Simulation summary

| compound | space group | functional | remark | result |
|---|---|---|---|---|
| Rb2ZnCl2Br2 | I4/mmm | LDA | without LO-TO splitting | highest Γ-point phonon frequency 236 cm⁻¹ |
| Ba2ZrTaO6 | Fm-3m | SevenNet-l3i5 (machine-learned potential) | - | longitudinal wave speed c_L in a polycrystal 5.908 km s⁻¹; aggregate shear-wave velocity V_S 3.167 km s⁻¹; θ_D from elastic constants 429.3 K |